| formula | space group | method | shortest Np–H distance [Å] | shortest Np–Br distance [Å] | shortest H–I distance [Å] |
|---|---|---|---|---|---|
| NpHIBr | R3m | r2SCAN+rVV10 | 2.33 | 3.01 | 3.16 |